Calculated properties

CsCl-type PdIn / PBE / shear modulus G: 28 GPa / elastic modulus: 78 GPa
double perovskite Sr2FeSbO6 [P21/c, no. 14] / r²SCAN+U / cell volume per atom: 12.5 A^3/atom
CsBaBiPoO6 [F-43m, no. 216] / HSE06 / calculated band gap Eg: 0.00 eV
Ca2Au2Pb [P4/mbm, no. 127] / r2SCAN / calculated band gap Eg: 0.00 eV
Rb3(SO4)F [P-43m] / r2SCAN / calculated band gap Eg: 5.32 eV
Na2MgGeO4 [Pc] / r²SCANh / formation energy from the elements: -2.22 eV per atom
LaYS2I2 [P2/c, no. 13] / r²SCAN+rVV10 / cell volume per atom: 36.1 A^3/atom
LiRhSiO4 [Imma, no. 74], compare: mixture / LDA / V0 (LDA): 9.34 A^3/atom / energy of formation ΔEf (DFT-LDA): -2.246 eV per atom
Cs2FeSnF6 [Immm] / r²SCAN+U / formation energy from the elements: -2.68 eV per atom
Tb2Mg7Ru [P4/mmm] / r2SCAN / cell volume per atom: 22.9 A^3/atom
ScF3 [Pm-3m], start: r²SCAN / GW (G₀W₀@r²SCAN) / calculated band gap Eg: 11.69 eV
CsSrHgSb [F-43m, no. 216] / r²SCAN+rVV10 / calculated band gap Eg: 1.08 eV
MgCd2S3 [Cmc21, no. 36] / HSE06 with spin-orbit coupling / calculated band gap Eg: 2.96 eV
Na4UO5 [I4/m, no. 87] / r2SCAN / density ρ: 5.24 g cm⁻³ / ΔE vs. competing phases: -64 meV atom⁻¹ / cohesive energy: 4.93 eV per atom
RbCrF5 [P4/m, no. 83] / r²SCAN+U / density ρ: 3.35 g cm⁻³ / ΔE vs. competing phases: 17 meV atom⁻¹
BaGe2P2 [I41/amd, no. 141] / r2SCAN / density ρ: 4.58 g cm⁻³ / ΔE vs. competing phases: 92 meV atom⁻¹ / cohesive energy: 3.85 eV per atom [expt.: BaGe2P2 (P42mc): density = 4.6 g/cm³ (single crystal, measured density)]
BiSiS3 [P21/c] / r2SCAN / r2SCAN-calculated ε_inf: 8.64
BaSrCaP2 [P3m1] / the Bethe-Salpeter equation (on r²SCAN's bands) / Eb^BSE (lowest singlet exciton): 0.228 eV / first bright exciton energy above S1: 22 meV / total oscillator strength density of the lowest-lying bright exciton: 0.51 per nm³ / oscillator strength of the first bright exciton along its strongest polarization direction: 0.8 per nm³ / E(S1) − E(T1): 20.7 meV
NaFe4O2N3 [Cmc21] / r2SCAN / density ρ: 4.45 g cm⁻³ / cohesive energy: 4.69 eV per atom
K4CrS4 [P-421c, no. 114] / PBE / max. atomic moment: 1.72 μB / saturation magnetization: 0.00 T / energy change from FM to the most stable non-FM ordering: -2 meV per magnetic atom
Cs3As2Br9 (cesium arsenic bromide) [P-3m1, no. 164] / HSE06 / calculated direct band gap: 2.55 eV
Cd3ZnS4 [P-43m] / a fit to the RPA's screening (on r²SCAN's bands) / inverse screening length μ: 1.24 Å⁻¹
Tl2Si2Te5 [C2/c] / HSE06 / calculated band gap Eg: 1.24 eV
H10BPO9 [P1, no. 1] / r²SCAN+rVV10 / net magnetization: 0.00 Bohr magnetons per atom